Within r2SCAN+rVV10, Cu₃TeSe₃Cl in R3m is found to have a magnetization M of 0.00 μB per atom.

Within DFT-r2SCAN, SrEu4O5 in I4/m is found to have a magnetization M of 2.80 μB per atom.

Within DFT-r2SCAN, RbSc(SO4)2 in P-3c1 is found to have a magnetization M of 0.00 μB per atom.

Sc₅NiSi₄ in Cmcm was studied in DFT-r2SCAN, where its magnetization M equals 0.06 μB per atom.